Calculated properties

Crystal, Space group, System, Theory, Remark, Result
Au2 In1 (101) surface, I4/mcm, 11.4 Å slab, PBEsol, -, surface energy σ 0.88 J m-2
Ag2 Cr2 O7, P-1, "molybdenum incorporated on the chromium sublattice (Mo_{Cr}) (site 1 of 2), 1 of 8 replaced", HSE06, "doubtful: the cells may differ in a second way, such as a distortion that only some of them made, so their differences needn't come from the stated change", calculated maximum gap around the Fermi energy 2.364 eV; calculated energy of the lowest unoccupied state relative to the highest occupied state 2.364 eV
Al2 Y3 Zn1, P-3m1, -, MACE-MPA-0 (machine-learned potential), -, incompressibility 62 GPa
Ag1 Cu3 Sb4 Sr2, P-4m2, "neutral copper on the antimony site (Cu_{Sb}) (site 3 of 3), supercell of 40 atoms", v2-sregTM, -, DOS within ~0.4 eV of EF 0.301 states/eV per atom
P2 Y1 Zr1 (10-10) surface, R-3m, 11.0 Å slab, SOGGA, doubtful: it includes the strain energy of another functional's geometry, surface energy σ 2.10 J m-2
Ga1 Ru1 Sr1, P4/nmm, -, PBEsol+DMFT, -, max. long-lived d moment (PM state) 0.105 μB; largest unscreened (instantaneous) d-shell local moment 1.406 μB; ratio of the quasiparticle effective mass to the band mass 1.121
Br6 Cs2 Ge1, Fm-3m, -, r²SCAN+SOC, -, calculated direct band gap 1.351 eV
Nb11 W5, Pm-3m, "neutral tungsten vacancy (V_{W}) (site 2 of 3), supercell of 32 atoms", r²SCAN+SOC, -, DOS within ~0.4 eV of EF 1.020 states/eV per atom